First-principles data

r2SCAN gives an isolated Hf solute atom in orthorhombic B1 Pd2 (Pnnm) a ΔH_sol(Hf on Pd site) of -0.29 eV, an E_sol(Hf_Pd) at the solubility limit of 2.52 eV, a ΔV per Hf-for-Pd substitution of 6.6 Å3 and a Hf–vacancy binding energy for Hf on the Pd site of 0.89 eV.